Relaxed structures from a DFT study of the reaction AlCl3 → AlCl2* + Cl* (dissociative adsorption) on bare W(110)

They can include metastable forms and reference structures, such as a clean host or a free molecule. Learned potentials proposed many of the starting structures, and made any amorphous part.

A slab (AlCl3W64), relaxed in r2SCAN+rVV10 with the first 32 atoms held:
68
Lattice="10.9511 0 0 -3.6504 10.3248 0 0 0 25" pbc="T T F"
W 0.913 1.291 6
W 3.65 1.291 6
W 6.388 1.291 6
W 9.126 1.291 6
W 0 3.872 6
W 2.738 3.872 6
W 5.475 3.872 6
W 8.213 3.872 6
W -0.913 6.453 6
W 1.825 6.453 6
W 4.563 6.453 6
W 7.301 6.453 6
W -1.825 9.034 6
W 0.913 9.034 6
W 3.65 9.034 6
W 6.388 9.034 6
W 0 0 8.235
W 2.738 0 8.235
W 5.476 0 8.235
W 8.213 0 8.235
W -0.913 2.581 8.235
W 1.825 2.581 8.235
W 4.563 2.581 8.235
W 7.301 2.581 8.235
W -1.825 5.162 8.235
W 0.913 5.162 8.235
W 3.65 5.162 8.235
W 6.388 5.162 8.235
W -2.738 7.744 8.235
W 0 7.744 8.235
W 2.738 7.744 8.235
W 5.475 7.744 8.235
W 0.92 1.284 10.483
W 3.639 1.299 10.494
W 6.381 1.293 10.481
W 9.124 1.293 10.473
W 0.005 3.868 10.472
W 2.746 3.867 10.483
W 5.479 3.872 10.473
W 8.218 3.87 10.473
W -0.909 6.45 10.473
W 1.823 6.454 10.473
W 4.56 6.455 10.479
W 7.301 6.453 10.484
W -1.824 9.031 10.473
W 0.908 9.041 10.48
W 3.65 9.035 10.471
W 6.385 9.037 10.479
W 7.326 2.586 12.627
W 10.019 2.579 12.627
W -1.82 5.158 12.638
W 0.909 5.181 12.627
W 3.653 5.195 12.619
W 6.397 5.172 12.624
W 0.005 7.718 12.626
W 5.472 7.746 12.647
W 8.207 7.732 12.624
W 2.74 7.752 12.64
W 1.845 10.311 12.615
W 4.556 10.321 12.64
W 7.271 10.311 12.619
W 1.803 2.597 12.686
W 4.605 2.616 12.707
W -0.931 10.273 12.707
Al 3.12 1.666 14.835
Cl 4.98 2.594 15.444
Cl 1.388 2.887 15.394
Cl -0.786 9.927 15.444

A slab (AlCl3W64), relaxed in r2SCAN+rVV10 with the first 32 atoms held:
68
Lattice="10.9511 0 0 -3.6504 10.3248 0 0 0 25" pbc="T T F"
W 0.913 1.291 6
W 3.65 1.291 6
W 6.388 1.291 6
W 9.126 1.291 6
W 0 3.872 6
W 2.738 3.872 6
W 5.475 3.872 6
W 8.213 3.872 6
W -0.913 6.453 6
W 1.825 6.453 6
W 4.563 6.453 6
W 7.301 6.453 6
W -1.825 9.034 6
W 0.913 9.034 6
W 3.65 9.034 6
W 6.388 9.034 6
W 0 0 8.235
W 2.738 0 8.235
W 5.476 0 8.235
W 8.213 0 8.235
W -0.913 2.581 8.235
W 1.825 2.581 8.235
W 4.563 2.581 8.235
W 7.301 2.581 8.235
W -1.825 5.162 8.235
W 0.913 5.162 8.235
W 3.65 5.162 8.235
W 6.388 5.162 8.235
W -2.738 7.744 8.235
W 0 7.744 8.235
W 2.738 7.744 8.235
W 5.475 7.744 8.235
W 0.916 1.277 10.473
W 3.642 1.296 10.487
W 6.377 1.297 10.488
W 9.126 1.292 10.471
W 0.004 3.869 10.476
W 2.751 3.874 10.473
W 5.477 3.875 10.475
W 8.218 3.869 10.48
W -0.908 6.449 10.48
W 1.824 6.453 10.471
W 4.562 6.459 10.473
W 7.301 6.453 10.48
W -1.828 9.032 10.475
W 0.904 9.043 10.487
W 3.648 9.036 10.467
W 6.383 9.033 10.473
W 8.217 0.001 12.635
W 10.94 -0.001 12.625
W -0.901 2.58 12.643
W 1.835 2.574 12.644
W 7.329 2.588 12.627
W -1.821 5.159 12.643
W 0.917 5.151 12.643
W 3.647 5.174 12.625
W 6.398 5.174 12.624
W 0.003 7.714 12.627
W 2.739 7.74 12.635
W 5.468 7.749 12.636
W 8.206 7.731 12.624
W 1.853 10.306 12.613
W 4.58 2.615 12.737
W -0.938 10.298 12.738
Al 2.896 1.826 15.012
Cl 5.077 2.382 15.244
Cl -0.549 9.908 15.243
Cl 1.824 2.581 16.658

A slab (AlCl3W64), relaxed in r2SCAN+rVV10 with the first 32 atoms held:
68
Lattice="10.9511 0 0 -3.6504 10.3248 0 0 0 25" pbc="T T F"
W 0.913 1.291 6
W 3.65 1.291 6
W 6.388 1.291 6
W 9.126 1.291 6
W 0 3.872 6
W 2.738 3.872 6
W 5.475 3.872 6
W 8.213 3.872 6
W -0.913 6.453 6
W 1.825 6.453 6
W 4.563 6.453 6
W 7.301 6.453 6
W -1.825 9.034 6
W 0.913 9.034 6
W 3.65 9.034 6
W 6.388 9.034 6
W 0 0 8.235
W 2.738 0 8.235
W 5.476 0 8.235
W 8.213 0 8.235
W -0.913 2.581 8.235
W 1.825 2.581 8.235
W 4.563 2.581 8.235
W 7.301 2.581 8.235
W -1.825 5.162 8.235
W 0.913 5.162 8.235
W 3.65 5.162 8.235
W 6.388 5.162 8.235
W -2.738 7.744 8.235
W 0 7.744 8.235
W 2.738 7.744 8.235
W 5.475 7.744 8.235
W 5.487 3.898 10.44
W 0.92 1.291 10.489
W 3.648 1.273 10.48
W 6.386 1.293 10.473
W 9.123 1.291 10.472
W 0.012 3.864 10.486
W 2.739 3.876 10.48
W 8.219 3.871 10.477
W -0.908 6.449 10.478
W 1.828 6.45 10.479
W 4.56 6.459 10.476
W 7.305 6.458 10.479
W -1.827 9.024 10.47
W 0.904 9.041 10.486
W 3.636 9.044 10.486
W 6.383 9.034 10.474
W 8.214 0.008 12.629
W 4.608 2.629 12.579
W 7.316 2.585 12.642
W 10.031 2.571 12.643
W 0.912 5.139 12.645
W -1.823 5.156 12.644
W 6.378 5.16 12.623
W -0.013 7.732 12.623
W 2.735 7.722 12.627
W 5.467 7.736 12.641
W 8.206 7.732 12.629
W 7.264 10.309 12.615
W 1.804 2.577 12.711
W 3.648 5.156 12.653
W -0.915 10.294 12.667
W 5.475 0.006 12.767
Cl 2.233 1.12 14.917
Al 4.558 1.753 15.023
Cl 1.898 10.061 15.313
Cl 4.711 2.754 16.867

A slab (AlCl3W64), relaxed in r2SCAN+rVV10 with the first 32 atoms held:
68
Lattice="10.9511 0 0 -3.6504 10.3248 0 0 0 25" pbc="T T F"
W 0.913 1.291 6
W 3.65 1.291 6
W 6.388 1.291 6
W 9.126 1.291 6
W 0 3.872 6
W 2.738 3.872 6
W 5.476 3.872 6
W 8.213 3.872 6
W -0.913 6.453 6
W 1.825 6.453 6
W 4.563 6.453 6
W 7.301 6.453 6
W -1.825 9.034 6
W 0.913 9.034 6
W 3.65 9.034 6
W 6.388 9.034 6
W 0 0 8.235
W 2.738 0 8.235
W 5.476 0 8.235
W 8.213 0 8.235
W -0.913 2.581 8.235
W 1.825 2.581 8.235
W 4.563 2.581 8.235
W 7.301 2.581 8.235
W -1.825 5.162 8.235
W 0.913 5.162 8.235
W 3.65 5.162 8.235
W 6.388 5.162 8.235
W -2.738 7.744 8.235
W 0 7.744 8.235
W 2.738 7.744 8.235
W 5.476 7.744 8.235
W 0.912 1.287 10.476
W 3.638 1.289 10.473
W 6.384 1.293 10.476
W 9.121 1.293 10.48
W 0.011 3.866 10.487
W 2.746 3.866 10.487
W 5.472 3.884 10.473
W 8.214 3.871 10.471
W 1.834 6.445 10.488
W -0.909 6.451 10.467
W 4.566 6.455 10.475
W 7.306 6.454 10.473
W -1.825 9.029 10.473
W 0.914 9.034 10.472
W 3.647 9.038 10.48
W 6.388 9.035 10.48
W 5.471 0.011 12.643
W 8.209 0.004 12.644
W 4.553 2.588 12.643
W 7.288 2.582 12.642
W 10.01 2.574 12.626
W 0.886 5.181 12.613
W 6.4 5.162 12.625
W 9.122 5.162 12.635
W -2.73 7.737 12.636
W 0 7.747 12.635
W 2.735 7.773 12.626
W 5.483 7.756 12.624
W -0.909 10.314 12.625
W 7.292 10.313 12.624
W 1.809 2.547 12.737
W 3.677 5.189 12.737
Al 3.492 3.338 15.01
Cl 1.311 2.784 15.242
Cl 3.292 5.58 15.243
Cl 4.556 2.585 16.663

A slab (AlCl3W64), relaxed in r2SCAN+rVV10 with the first 32 atoms held:
68
Lattice="10.9511 0 0 -3.6504 10.3248 0 0 0 25" pbc="T T F"
W 0.913 1.291 6
W 3.65 1.291 6
W 6.388 1.291 6
W 9.126 1.291 6
W 0 3.872 6
W 2.738 3.872 6
W 5.475 3.872 6
W 8.213 3.872 6
W -0.913 6.453 6
W 1.825 6.453 6
W 4.563 6.453 6
W 7.301 6.453 6
W -1.825 9.034 6
W 0.913 9.034 6
W 3.65 9.034 6
W 6.388 9.034 6
W 0 0 8.235
W 2.738 0 8.235
W 5.476 0 8.235
W 8.213 0 8.235
W -0.913 2.581 8.235
W 1.825 2.581 8.235
W 4.563 2.581 8.235
W 7.301 2.581 8.235
W -1.825 5.162 8.235
W 0.913 5.162 8.235
W 3.65 5.162 8.235
W 6.388 5.162 8.235
W -2.738 7.744 8.235
W 0 7.744 8.235
W 2.738 7.744 8.235
W 5.475 7.744 8.235
W 5.483 3.885 10.445
W 0.908 1.291 10.487
W 3.645 1.281 10.488
W 6.391 1.297 10.475
W 9.115 1.286 10.463
W 0.009 3.863 10.494
W 2.73 3.88 10.479
W 8.22 3.864 10.483
W -0.909 6.435 10.466
W 1.823 6.467 10.466
W 4.56 6.458 10.477
W 7.304 6.457 10.477
W -1.816 9.028 10.475
W 0.913 9.039 10.489
W 3.643 9.041 10.485
W 6.387 9.034 10.471
W 8.206 0.004 12.636
W 4.6 2.631 12.622
W 7.315 2.576 12.649
W 6.381 5.147 12.624
W 3.65 5.166 12.635
W 9.075 5.2 12.631
W 2.782 7.718 12.632
W 8.205 7.746 12.623
W 5.473 7.752 12.644
W 7.294 10.307 12.631
W 2.668 0.004 12.683
W 5.501 0.028 12.714
W 1.863 2.534 12.73
W 10.012 2.566 12.674
W 0.908 5.192 12.665
W 0.015 7.704 12.661
Cl 0.479 3.546 14.559
Cl 0.329 9.246 14.605
Al 3.546 1.72 14.746
Cl 3.44 1.624 16.836

A slab (AlCl3W64), relaxed in r2SCAN+rVV10 with the first 32 atoms held:
68
Lattice="10.9511 0 0 -3.6504 10.3248 0 0 0 25" pbc="T T F"
W 0.913 1.291 6
W 3.65 1.291 6
W 6.388 1.291 6
W 9.126 1.291 6
W 0 3.872 6
W 2.738 3.872 6
W 5.475 3.872 6
W 8.213 3.872 6
W -0.913 6.453 6
W 1.825 6.453 6
W 4.563 6.453 6
W 7.301 6.453 6
W -1.825 9.034 6
W 0.913 9.034 6
W 3.65 9.034 6
W 6.388 9.034 6
W 0 0 8.235
W 2.738 0 8.235
W 5.476 0 8.235
W 8.213 0 8.235
W -0.913 2.581 8.235
W 1.825 2.581 8.235
W 4.563 2.581 8.235
W 7.301 2.581 8.235
W -1.825 5.162 8.235
W 0.913 5.162 8.235
W 3.65 5.162 8.235
W 6.388 5.162 8.235
W -2.738 7.744 8.235
W 0 7.744 8.235
W 2.738 7.744 8.235
W 5.475 7.744 8.235
W 0.908 1.286 10.479
W 3.644 1.279 10.478
W 6.378 1.288 10.483
W 9.116 1.292 10.476
W -0.004 3.876 10.476
W 2.734 3.865 10.466
W 5.479 3.883 10.488
W 8.211 3.871 10.491
W 7.31 6.446 10.485
W -0.897 6.46 10.464
W 1.835 6.451 10.471
W 4.57 6.462 10.47
W -1.84 9.029 10.468
W 0.912 9.038 10.486
W 3.646 9.039 10.471
W 6.386 9.037 10.47
W 0.012 0.011 12.641
W 8.212 0.022 12.639
W -0.878 2.551 12.642
W 1.775 2.629 12.634
W 0.908 5.164 12.644
W -0.004 7.728 12.622
W 2.728 7.74 12.639
W 5.472 7.75 12.628
W -2.738 7.759 12.618
W 2.72 0.004 12.666
W 4.53 2.547 12.685
W 7.309 2.566 12.682
W -1.794 5.17 12.664
W 3.633 5.168 12.677
W 6.365 5.215 12.683
W 1.886 10.278 12.672
Cl 4.189 0.789 14.574
Cl 7.802 4.298 14.593
Al 4.815 4.155 14.775
Cl 5.021 3.881 16.839

A slab (AlCl3W64), relaxed in r2SCAN+rVV10 with the first 32 atoms held:
68
Lattice="10.9511 0 0 -3.6504 10.3248 0 0 0 25" pbc="T T F"
W 0.913 1.291 6
W 3.65 1.291 6
W 6.388 1.291 6
W 9.126 1.291 6
W 0 3.872 6
W 2.738 3.872 6
W 5.475 3.872 6
W 8.213 3.872 6
W -0.913 6.453 6
W 1.825 6.453 6
W 4.563 6.453 6
W 7.301 6.453 6
W -1.825 9.034 6
W 0.913 9.034 6
W 3.65 9.034 6
W 6.388 9.034 6
W 0 0 8.235
W 2.738 0 8.235
W 5.476 0 8.235
W 8.213 0 8.235
W -0.913 2.581 8.235
W 1.825 2.581 8.235
W 4.563 2.581 8.235
W 7.301 2.581 8.235
W -1.825 5.162 8.235
W 0.913 5.162 8.235
W 3.65 5.162 8.235
W 6.388 5.162 8.235
W -2.738 7.744 8.235
W 0 7.744 8.235
W 2.738 7.744 8.235
W 5.475 7.744 8.235
W 4.573 6.465 10.449
W 0.902 1.283 10.454
W 3.648 1.285 10.477
W 6.374 1.292 10.481
W 9.117 1.292 10.475
W -0.004 3.877 10.48
W 2.75 3.864 10.471
W 5.482 3.871 10.493
W 8.213 3.871 10.497
W 7.311 6.448 10.487
W -0.895 6.452 10.475
W 1.826 6.452 10.477
W -1.822 9.031 10.48
W 0.915 9.032 10.481
W 3.647 9.037 10.47
W 6.387 9.035 10.467
W 0.004 0.006 12.624
W 8.218 0.013 12.636
W 1.8 2.538 12.61
W -0.869 2.554 12.647
W 3.68 5.208 12.609
W -0.007 7.724 12.639
W 2.73 7.745 12.643
W 5.476 7.739 12.617
W -2.743 7.758 12.635
W -0.901 10.302 12.636
W 1.831 10.31 12.629
W 7.333 2.555 12.659
W 0.918 5.141 12.686
W -1.773 5.167 12.679
W 6.345 5.209 12.667
W 4.544 2.558 12.761
Cl 7.647 4.267 14.547
Al 2.895 3.834 14.753
Cl 4.676 2.466 15.311
Cl 1.998 4.329 16.592

A slab (AlCl3W64), relaxed in r2SCAN+rVV10 with the first 32 atoms held:
68
Lattice="10.9511 0 0 -3.6504 10.3248 0 0 0 25" pbc="T T F"
W 0.913 1.291 6
W 3.65 1.291 6
W 6.388 1.291 6
W 9.126 1.291 6
W 0 3.872 6
W 2.738 3.872 6
W 5.476 3.872 6
W 8.213 3.872 6
W -0.913 6.453 6
W 1.825 6.453 6
W 4.563 6.453 6
W 7.301 6.453 6
W -1.825 9.034 6
W 0.913 9.034 6
W 3.65 9.034 6
W 6.388 9.034 6
W 0 0 8.235
W 2.738 0 8.235
W 5.476 0 8.235
W 8.213 0 8.235
W -0.913 2.581 8.235
W 1.825 2.581 8.235
W 4.563 2.581 8.235
W 7.301 2.581 8.235
W -1.825 5.162 8.235
W 0.913 5.162 8.235
W 3.65 5.162 8.235
W 6.388 5.162 8.235
W -2.738 7.744 8.235
W 0 7.744 8.235
W 2.738 7.744 8.235
W 5.476 7.744 8.235
W 8.22 3.885 10.446
W 0.902 1.286 10.464
W 3.646 1.291 10.487
W 6.382 1.281 10.488
W 9.129 1.296 10.475
W 0.007 3.865 10.483
W 2.747 3.863 10.494
W 5.468 3.88 10.479
W 1.829 6.435 10.466
W -0.909 6.457 10.477
W 4.561 6.466 10.466
W 7.298 6.459 10.478
W -1.827 9.034 10.471
W 0.922 9.028 10.476
W 3.651 9.038 10.49
W 6.381 9.041 10.486
W 10.943 0.004 12.636
W -0.899 2.575 12.648
W 7.336 2.63 12.622
W 9.118 5.147 12.625
W 0.861 5.2 12.631
W 6.388 5.165 12.636
W -0.009 7.746 12.622
W 5.52 7.717 12.632
W -2.74 7.751 12.644
W -0.92 10.307 12.631
W 5.405 0.005 12.684
W 8.238 0.03 12.717
W 4.602 2.534 12.732
W 1.799 2.565 12.674
W 3.645 5.191 12.666
W 2.754 7.704 12.662
Cl 3.215 3.544 14.561
Cl 3.066 9.248 14.608
Al 6.287 1.717 14.747
Cl 6.194 1.623 16.837
